DFT results

- BCl3(ads) → BCl2(ads) + Cl(ads) on the Ni(111) surface: rev-vdW-DF2 B-Cl distance in the transition state (breaking bond) 2.15 Å, magnitude of the transition state's imaginary frequency (rigid slab) 147 cm-1, net Bader charge on the adsorbate in the transition state -0.54 e, zero-point correction to the forward barrier -0.02 eV
- BCl2(ads) → BCl(ads) + Cl(ads) on the Ir(111) surface: rev-vdW-DF2 B-Cl distance in the transition state (breaking bond) 2.37 Å, magnitude of the transition state's imaginary frequency (rigid slab) 241 cm-1, net Bader charge on the adsorbate in the transition state -0.07 e, zero-point correction to the forward barrier -0.02 eV
- BHCl(ads) → BH(ads) + Cl(ads) on the Mo(110) surface: rev-vdW-DF2 B-Cl distance in the transition state (breaking bond) 2.16 Å, magnitude of the transition state's imaginary frequency (rigid slab) 221 cm-1, net Bader charge on the adsorbate in the transition state -0.94 e, zero-point correction to the forward barrier -0.03 eV
- the reaction BCl* → B* + Cl* on Rh(211): rev-vdW-DF2 B-Cl distance in the transition state (breaking bond) 2.12 Å, magnitude of the transition state's imaginary frequency (rigid slab) 101 cm-1, net Bader charge on the adsorbate in the transition state -0.01 e, zero-point correction to the forward barrier -0.01 eV
- BHCl(ads) → BH(ads) + Cl(ads) on the Cu(111) surface: rev-vdW-DF2 B-Cl distance in the transition state (breaking bond) 2.33 Å, magnitude of the transition state's imaginary frequency (rigid slab) 174 cm-1, net Bader charge on the adsorbate in the transition state -0.40 e, zero-point correction to the forward barrier -0.02 eV